rev-vdW-DF2 predicts that S substituting for one Pt atom at a depth of 4.6 Å in Pt(111) (remark: this method missed its lab check on pure metals) has a ΔE for host + H<sub>2</sub>S(g) → host with S replacing one Pt + H<sub>2</sub>(g) + Pt(s) of 0.80 eV.
LAK on r2SCAN geometries predicts that a Zn atom (bonded to 5 O; to 4 O without the defect; 2.48 Å from the defect) at interstitial H (charge -1; as a hydroxyl; nearest metals Zn at 2.3 Å, Zn at 2.5 Å, Ga at 2.6 Å, Zn at 2.6 Å and Ga at 2.7 Å) in amorphous InGaZnO<sub>4</sub> (a-InGaZnO<sub>4</sub>) (remark: such values missed their lab check; a learned potential made the glass; metals trap two of the electrons, and in HSE06 such forms are almost never as stable as charge +1) has a ⁶⁷Zn quadrupole coupling constant (C_Q) of 18.0 MHz.
DFT (r2SCAN) gives Ru diffusion by exchange with a vacancy in tetragonal N<sub>3</sub>Ta<sub>4</sub> [I4/mmm, tetragonal] (ordered alloy, substitutional on the Ta site, paired with a Ta vacancy) (remark: not checked against measurements) an impurity–vacancy binding energy (positive if attractive) of 0.37 eV.
optB88-vdW//r2SCAN+rVV10 gives the reaction O-H* + Ru(EtCp)2 → O-Ru(EtCp)* + EtCpH (Ru(EtCp)2 = bis(ethylcyclopentadienyl)ruthenium) at a full inhibitor layer of butyltrihydroxysilane (bound by Si(nBu)(OH)3 → SiC4H11O3* + H*; 2.8 per nm²) on methylated amorphous SiO2 (a model of SiOCH), with 2.8 Si-CH3 and 1.4 OH per nm² (1.45 nm² cell) (remark: not checked against measurements; a higher saddle may lie on the way; a lower path may exist; one patch of a glass that a learned potential made; the slab may have a lower form) an energy of the transition state with respect to the separated reactants of 3.05 eV, an E<sub>a</sub> from the adsorbed state of 4.14 eV and a shift of the transition-state energy by the inhibitor, inhibited less uninhibited surface, each at its best site of 2.24 eV.
r2SCAN+rVV10 predicts that the V(001)/wz-Al<sub>0.67</sub>Sc<sub>0.33</sub>N(0001)/V(001) heterostructure under short-circuit conditions (8 cation planes thick, ordered alloy with zigzag chains of the rarer cation, bcc V strained to fit the film, single domain, at the interface that the polarization points away from) (remark: not checked against measurements; the electrode is strained by up to 5.4%; an interface reacted) has a density of atomic contacts across the interface between film-side Sc and electrode-side V of 14.5 per nm², a shortest contact distance between film Sc and electrode V atoms of 2.71 Å and an interatomic distance averaged over Sc(film)···V(electrode) contacts of 3.11 Å.
transition-state theory with Eckart tunneling on r2SCAN-D4//ωB97X-D3(BJ) gives the reaction of AlH(CH<sub>3</sub>)<sub>2</sub> with Si<sub>2</sub>H<sub>6</sub> to form AlH(SiH<sub>3</sub>)(CH<sub>3</sub>) and SiH<sub>3</sub>CH<sub>3</sub> in the gas phase (remark: not checked against measurements) a log10(k<sub>∞</sub>/cm³ molecule⁻¹ s⁻¹) at 100 °C of -31.4, a log10(k<sub>∞</sub>/cm³ molecule⁻¹ s⁻¹) at 200 °C of -27.9, a log10(k<sub>∞</sub>/cm³ molecule⁻¹ s⁻¹) at 300 °C of -25.7 and a log10(k<sub>∞</sub>/cm³ molecule⁻¹ s⁻¹) at 400 °C of -24.0.
r2SCAN + harmonic transition-state theory gives an O vacancy near the interface of HfO2/SiO2 on Si(001) (0.8 Å into the amorphous SiO2 from interface 3, the second interface of SiO2 with HfO2, total charge +1, reaction: H in the O vacancy → the vacancy + H on a nearby anion) (remark: one path at one site in one model; only H's modes are counted; no tunnelling; not checked against measurements) a k<sub>H</sub>/k<sub>D</sub> for the forward reaction at 125 °C of 2.4 and a k<sub>H</sub>/k<sub>D</sub> for the forward reaction at 400 °C of 1.8.
rev-vdW-DF2//r2SCAN+rVV10 predicts that HfCl<sub>4</sub>/Si(110):H, with each top-layer Si bonded to a single H (intact molecule, surface coverage 0.80 nm^-2) (remark: not checked against measurements) has an E<sub>ads</sub> (negative for stable adsorption) of -0.35 eV.
PBE0-D3(BJ)//ωB97X-D3(BJ) predicts that the gas-phase dissociation GeMe2(OMe)2 → GeMe(OMe)2 + CH3 (remark: not checked against measurements) has an energy required to break the bond at T = 0 K of 3.34 eV.
ωB97M-V//PBE0-D3(BJ) predicts that the gas-phase reaction S(NEt2)2 → S(NEt2) + NEt2 (remark: not checked against measurements) has a ΔH<sub>diss</sub>(298 K) of the bond of 194.2 kJ/mol, a ΔG (298 K, 1 bar) of 134 kJ/mol, a ΔG (500 K, 1 bar) of 93 kJ/mol and a ΔG (700 K, 1 bar) of 52 kJ/mol.
scalar-relativistic r2SCAN gives a free pair of neutral hydrogen and silicon atoms (lowest electronic state found, relative to the separated-atom limit) (remark: not checked against measurements) an energy relative to the separated atoms at R = 0.05 Å of 2938.9 eV, an energy relative to the separated atoms at R = 0.07 Å of 1894.2 eV, an energy relative to the separated atoms at R = 0.1 Å of 1144.9 eV, an energy relative to the separated atoms at R = 0.125 Å of 811.5 eV, an energy relative to the separated atoms at R = 0.15 Å of 599.9 eV and an energy relative to the separated atoms at R = 0.2 Å of 358.0 eV.
ωB97M-V//ωB97X-D3(BJ) predicts that the gas-phase dissociation Ta(NtBu)(NMe2)3⁻ → Ta(NtBu)(NMe2)2⁻ + NMe2 (remark: not checked against measurements; the ion is at best metastable) has a fragmentation energy at 0 K of 3.15 eV.
harmonic transition-state theory on RPBE//rev-vdW-DF2 predicts that cyclo[CH<sub>2</sub>CH<sub>2</sub>CH<sub>2</sub>CH<sub>2</sub>CHCH]* + * → cyclo[CH<sub>2</sub>CH<sub>2</sub>CH<sub>2</sub>CHCHCH]* + H* over Ru(10-11) has a log10 of the forward rate coefficient in s⁻¹ at 200 °C of 9.2, a log10 of the forward rate coefficient in s⁻¹ at 300 °C of 9.8, a log10 of the forward rate coefficient in s⁻¹ at 400 °C of 10.3, a log10 of the site-normalized backward rate constant in s⁻¹ at unit coverages, 300 °C of 8.4 and a log₁₀ of the surface reaction probability per collision from the gas phase at 300 °C of -4.6.
DFT (r2SCAN) predicts that an O atom (bonded to 2 Ga and 1 Zn at 1.84 to 2.12 Å) in amorphous ternary oxide containing gallium and zinc in a mole ratio of 1 to 1 (undefected host, quenched structure no. 2) (remark: such values missed their lab check; a learned potential made the glass) has a ¹⁷O quadrupole coupling C_Q (eQV_zz/h) of 5.78 MHz and a η<sub>Q</sub> of 0.55.
PBEsol in Quantum ESPRESSO on r2SCAN+rVV10 geometries gives a capacitor at V = 0 (film: wurtzite AlN (0001), both electrodes: TiN (111) with N termination) (8-cation-layer monodomain film, abrupt interfaces, NaCl-type TiN strained to match) (remark: the same calculation in HSE06 missed its lab check; an electrode reconstructed; sensitive to the k-mesh) an electron SBH at the interface on the tail side of the polarization vector of 2.35 eV, an electron injection barrier at the electrode to which the polarization points of 2.72 eV, a hole Schottky barrier height with polarization pointing away from the interface of 1.87 eV and a hole barrier height for polarization directed toward the interface of 1.50 eV.
transition-state theory on rev-vdW-DF2//r2SCAN+rVV10 predicts that the reaction MoF6 → MoF5* + F* (with one of the surface's O pulled off it and onto the Mo in the product's settled form) on a-Ta<sub>2</sub>O<sub>5</sub> (4.7 OH/nm²) (1.27 nm² supercell, gas pressure 10 Pa) (remark: this method missed its lab check on sticking probabilities; includes a surface proton's move; one patch of a glass that a learned potential made; the slab has a lower form; with estimated vibrations) has a common logarithm of the forward reaction rate coefficient (per second, from the adsorbed state) at 250 °C of 6.8.